{"formula": "ordered ZrPdAgIn0.5Al0.5", "sg": "P-4m2, tetragonal", "case": "neutral vacancy on the In sublattice, 32-atom supercell, referenced to the pure elements", "xc": "PET-OMAD-S (machine-learned potential)", "defect formation enthalpy ΔH_f [eV]": 2.52}
{"formula": "ZnCaSrPAs", "sg": "Cmc2_1, orthorhombic", "case": "neutral Zn-on-P antisite defect, 30-atom supercell, referenced to the pure elements", "xc": "BEEF-vdW", "remark": "doubtful: it includes the strain energy of another functional's geometry", "defect formation enthalpy ΔH_f [eV]": 3.24}
{"formula": "TiZr4Hf2Sc", "sg": "P4/mmm, tetragonal", "case": "neutral Ti-on-Sc antisite defect, 32-atom supercell, referenced to the pure elements", "xc": "r2SCAN+SOC", "remark": "doubtful: it includes the strain energy of another functional's geometry", "defect formation enthalpy ΔH_f [eV]": 0.12}
{"formula": "Sn2ZnFeO6", "sg": "R3, rhombohedral", "case": "neutral vacancy on the O sublattice (site 1 of 2), 40-atom supercell, referenced to the pure elements", "xc": "DFT-r2SCAN", "remark": "doubtful: the reference from which the result counts may be unsound", "defect formation enthalpy ΔH_f [eV]": 3.32}
{"formula": "ordered Ge0.75Si0.25C", "sg": "P-6m2, hexagonal", "case": "neutral Ge self-interstitial, 32-atom supercell, referenced to the pure elements", "xc": "r2SCAN+D3(BJ)", "defect formation enthalpy ΔH_f [eV]": 1.50}
{"formula": "RhPt12In3", "sg": "P4/mmm", "case": "neutral Pt vacancy (site 3 of 5), 32-atom cell, from the pure elements", "xc": "OFR2", "remark": "doubtful: it includes the strain energy of another functional's geometry", "defect formation enthalpy ΔH_f [eV]": 1.14}
{"formula": "CdYCsBr6", "sg": "P312, trigonal", "case": "neutral Br self-interstitial, 27-atom supercell, referenced to the pure elements", "xc": "DFT-HSE06", "remark": "doubtful: it includes the strain energy of another functional's geometry", "defect formation enthalpy ΔH_f [eV]": 0.79}
{"formula": "SrSc2Te4", "sg": "P21/m", "case": "neutral Te vacancy (next to 4 Sc), 28-atom cell, from the pure elements", "xc": "DFT-r2SCAN", "defect formation enthalpy ΔH_f [eV]": 3.66}
{"formula": "Al3Cu2Ag2", "sg": "R3m, rhombohedral", "case": "neutral vacancy on the Ag sublattice (next to 9 Ag and 3 Cu), 28-atom supercell, referenced to the pure elements", "xc": "DFT (LDA)", "remark": "doubtful: it includes the strain energy of another functional's geometry", "defect formation enthalpy ΔH_f [eV]": 1.24}
{"formula": "Cd2HgS3", "sg": "P3m1", "case": "neutral Cd vacancy (site 2 of 2), 24-atom cell, from the pure elements", "xc": "PET-OMat-S (machine-learned potential)", "defect formation enthalpy ΔH_f [eV]": 3.79}
{"formula": "V8Ta3Hf", "sg": "P3m1, trigonal", "case": "neutral vacancy on the Ta sublattice (next to 1 Hf, 3 Ta and 12 V), 36-atom supercell, referenced to the pure elements", "xc": "SevenNet-l3i5 (machine-learned potential)", "defect formation enthalpy ΔH_f [eV]": 3.97}
{"formula": "Cu5Pt3", "sg": "R-3m, rhombohedral", "case": "neutral Pt-on-Cu antisite defect (site 1 of 3), 32-atom simulation cell, Cu-rich chemical potentials", "xc": "SOGGA", "remark": "doubtful: it includes the strain energy of another functional's geometry", "defect formation enthalpy ΔH_f [eV]": 0.20}
{"formula": "CoCr8", "sg": "I4/mmm, tetragonal", "case": "neutral C interstitial defect, 27-atom simulation cell, Co-rich chemical potentials", "xc": "MACE-MPA-0 (machine-learned potential)", "defect formation enthalpy ΔH_f [eV]": 0.43}
{"formula": "SnInAg14", "sg": "P4/mmm, tetragonal", "case": "neutral Ar interstitial defect, 32-atom supercell, referenced to the pure elements", "xc": "SevenNet-0 (machine-learned potential)", "remark": "doubtful", "defect formation enthalpy ΔH_f [eV]": 2.52}
{"formula": "Y3Si", "sg": "Pnma, orthorhombic", "case": "neutral vacancy on the Y sublattice (14-fold site), 32-atom simulation cell, Y-rich chemical potentials", "xc": "DFT-PBEsol", "defect formation enthalpy ΔH_f [eV]": 2.70}
{"formula": "ordered HfS1.5Se0.5", "case": "neutral vacancy on the Hf sublattice (next to 3 S and 3 Se) in a sheet, 36-atom supercell, referenced to the pure elements", "xc": "DFT-PBEsol", "defect formation enthalpy ΔH_f [eV]": 7.52}
{"formula": "SnMnSe4", "sg": "C2/m, monoclinic", "case": "neutral vacancy on the Se sublattice (next to 2 Mn and 1 Sn), 36-atom supercell, referenced to the pure elements", "xc": "BEEF-vdW", "remark": "doubtful: it includes the strain energy of another functional's geometry", "defect formation enthalpy ΔH_f [eV]": 0.69}
{"formula": "Zn2NiPt6", "sg": "Fmmm, orthorhombic", "case": "neutral vacancy on the Pt sublattice (next to 2 Ni, 8 Pt and 2 Zn), 27-atom supercell, referenced to the pure elements", "xc": "MACE-MPA-0 (machine-learned potential)", "defect formation enthalpy ΔH_f [eV]": 1.38}
{"formula": "HgTl2F2", "sg": "I4/mmm", "case": "neutral Tl interstitial, 25-atom cell, from the pure elements", "xc": "PET-OMat-S (machine-learned potential)", "defect formation enthalpy ΔH_f [eV]": 0.98}
{"formula": "Si8CGe7", "sg": "Pmm2, orthorhombic", "case": "neutral vacancy on the Ge sublattice (site 3 of 5), 32-atom supercell, referenced to the pure elements", "xc": "DFT-HSE06", "remark": "doubtful: it includes the strain energy of another functional's geometry", "defect formation enthalpy ΔH_f [eV]": 3.22}
{"formula": "Sn3Ge4S3Te4", "sg": "Cm, monoclinic", "case": "neutral S-on-Te antisite defect (site 3 of 4), 42-atom supercell, referenced to the pure elements", "xc": "DFT-HSE06", "remark": "doubtful: it includes the strain energy of another functional's geometry", "defect formation enthalpy ΔH_f [eV]": -0.16}
{"formula": "InAlPSb", "sg": "P3m1", "case": "neutral Al-on-Sb antisite, 36-atom cell, from the pure elements", "xc": "DFT-HSE06", "remark": "doubtful: it includes the strain energy of another functional's geometry", "defect formation enthalpy ΔH_f [eV]": 1.36}
{"formula": "Zr4C2NO", "sg": "R-3m", "case": "neutral H interstitial, 32-atom cell, from the pure elements", "xc": "DFT-r2SCAN", "defect formation enthalpy ΔH_f [eV]": 0.59}
{"formula": "Al6RhBa", "sg": "P4/mmm, tetragonal", "case": "neutral Rh-on-Al antisite defect (next to 5 Al), 32-atom supercell, referenced to the pure elements", "xc": "DFT-r2SCAN", "remark": "doubtful", "defect formation enthalpy ΔH_f [eV]": -0.59}